* tetragonal Ga1 Ir1 La1 (space group #109): isotropic Eliashberg theory in PBEsol superconducting temperature by isotropic Eliashberg theory 3.0 K
* cubic Ba1 H4 Zn1 (space group #216): r²SCAN density 3.90 g/cm³, energy above competing phases 82 meV/atom, cohesive energy 2.51 eV/atom
* monoclinic Hg1 O6 Sr2 U1 (space group #14), temperature: 300: Boltzmann equation in PET-OMat, on a structure that the potential relaxed and DFT didn't mean lattice thermal conductivity at 300 K by the Boltzmann equation in a learned potential 1.97 W/(m K), lattice thermal conductivity in its best direction at 300 K by the Boltzmann equation in a learned potential 2.90 W/(m K), lattice thermal conductivity in its worst direction at 300 K by the Boltzmann equation in a learned potential 1.38 W/(m K), ratio of the best direction's lattice thermal conductivity to the worst's at 300 K by the Boltzmann equation in a learned potential 2.10, mean lattice thermal conductivity with one isotope of each element at 300 K by the Boltzmann equation in a learned potential 1.97 W/(m K), mean width of the phonons, as a share of their frequency, at 300 K by the Boltzmann equation in a learned potential 3.9 %
* Zr(BO3)F (space group P21/m): HSE06 magnetic moment 0.00 μB per atom